Calculated properties

Within r²SCAN+rVV10 with HSE06 band edges, Pm-3m KMgF3(100)/I4/mmm La2O2Te(102) is found to have a ΔE_v (film relative to the substrate) of -5.70 eV and a ΔE_c (film relative to the substrate) of 1.48 eV.